{"compound": "ZrPt3Se5Te3", "space_group": "P3m1", "system": "+2.25% [11-20]/[1-100] shear strain", "method": "r2SCAN+rVV10", "mean density of states in a window of roughly ±0.4 eV centred on E_F [states/eV per atom]": 0.294, "strain energy per atom [meV atom⁻¹]": 1.752, "shearing stress [GPa]": 1.094}
{"compound": "MgLa2SiO6", "space_group": "R-3", "method": "TM", "volume [Å³ per atom]": 11.0}
{"compound": "TaWMo2C4", "space_group": "P3m1", "method": "MACE-MPA-0 (machine-learned potential)", "lowest optical phonon frequency at Γ (imaginary shown as negative) [1/cm]": 87.93}
{"compound": "Ag3Cu3Sn2", "space_group": "Pmmm", "method": "TM", "theoretical band gap [eV]": 0.00}